Calculated properties

compound  system  method  result
gaseous P(SH)2⁺  singlet, cation of: bis(sulfanyl)phosphorus  ωB97X-D3(BJ)  P–S distance (center to ligand) 2.000 Å; bond angle ∠(S–P–S) 100 degrees
gaseous PS⁺  singlet, cation of: phosphorus monosulfide  ωB97X-D3(BJ)  P–S separation 1.804 Å